Computed values

We ran r2SCAN+D4 on Cs₃K₂AuSb₂ [R3̄m] (remark: without LO-TO splitting) and found that its maximum zone-center phonon frequency (no LO-TO splitting) is 162 cm^-1.
When GeSi7C2 [R3m] is calculated with DFT-r2SCAN (remark: without LO-TO splitting), the maximum zone-center phonon frequency (no LO-TO splitting) is 749 cm^-1.
When Al2TeSe [P-6m2] is calculated with optPBE-vdW (remark: without LO-TO splitting), the maximum zone-center phonon frequency (no LO-TO splitting) is 435 cm^-1.
When InGa3NAs3 [Amm2] is calculated with GFN1-xTB (tight binding) (remark: without LO-TO splitting), the maximum zone-center phonon frequency (no LO-TO splitting) is 297 cm^-1.
We ran PET-MAD-S 1.6 (machine-learned potential) on RbKAu₂SeS [Amm2] (remark: without LO-TO splitting) and found that its maximum zone-center phonon frequency (no LO-TO splitting) is 323 cm^-1.
When Hg₄MgS₅ [R3̄m] is calculated with MACE-MPA-0 (machine-learned potential) (remark: without LO-TO splitting), the maximum zone-center phonon frequency (no LO-TO splitting) is 237 cm^-1.
We ran DFT-PBEsol on ScZrCdZn [P4mm] (remark: without LO-TO splitting) and found that its maximum zone-center phonon frequency (no LO-TO splitting) is 203 cm^-1.
When MgCdSn₂As₄ [I4̄] is calculated with PET-OMat-S (machine-learned potential) (remark: without LO-TO splitting), the maximum zone-center phonon frequency (no LO-TO splitting) is 270 cm^-1.